Compound; Case; Functional; Remark; Result
isolated slab of 7 cation layers cleaved from bulk α-Al₂O₃ (corundum, R-3c) along the (0001) plane; indexed on a 4.8 × 4.8 × 13.0 Å cell, 2×2 cell, bare, 2 Ca for Al and 1 O vacancy per 78 Å² cell, dopants in the second cation layer; r²SCAN on r²SCAN+rVV10 geometries; not checked against measurements; "solution energy (taking up rock-salt CaO and giving off corundum) 1.406 eV per Ca; change on doping in the vacuum-level step (face near the dopants minus far face) -0.27 eV"
freestanding (-111)-oriented monoclinic ZrO₂ (P21/c) thin film with a thickness of 6 cation layers; Zr-site Ca doping at mid-thickness, 1 Ca and 1 vacant O site per 44 Å² of film, uncapped; r²SCAN+rVV10; not checked against measurements; "solution energy (taking up rock-salt CaO and giving off monoclinic ZrO2) 1.504 eV per Ca; magnitude of the change on doping in the vacuum-level step 0.09 eV"
freestanding (-111)-oriented monoclinic Hf₀.₅Zr₀.₅O₂ (P21/c) thin film with a thickness of 6 cation layers; alternating Hf and Zr layers, bare, 1 Ca and 1 V_O per 44 Å² cell with Ca substituted for Hf, dopants in the second cation layer; PBEsol on r²SCAN+rVV10 geometries; "not checked against measurements; includes a move of the O vacancy to the surface"; "solution energy (taking up rock-salt CaO and giving off monoclinic HfO2) 0.513 eV per Ca; change on doping in the vacuum-level step (face near the dopants minus far face) -0.68 eV"
a free-standing (100) film of 6 cation layers cut from polar orthorhombic (Pca21) HfO2; polar axis c, 1×2 cell, bare, doped with 1 Ca for Hf and 1 O vacancy per 51 Å² cell, dopants in the second cation layer; r²SCAN on r²SCAN+rVV10 geometries; "not checked against measurements; includes a move of the O vacancy to the surface"; "solution energy (taking up rock-salt CaO and giving off monoclinic HfO2) 0.641 eV per Ca; change on doping in the vacuum-level step (face near the dopants minus far face) -0.16 eV"
a free-standing (0001) film of 7 cation layers cut from wurtzite (P63mc) ZnO; 2×2 cell, with 2 × (OH⁻ added on the positive face and H⁺ added on the negative face), doped with 1 Ca for Zn per 36 Å² cell, dopants in the outermost cation layer at the polarization's positive face; r²SCAN on r²SCAN+rVV10 geometries; not checked against measurements; solution energy (taking up rock-salt CaO and giving off wurtzite ZnO) -0.474 eV per Ca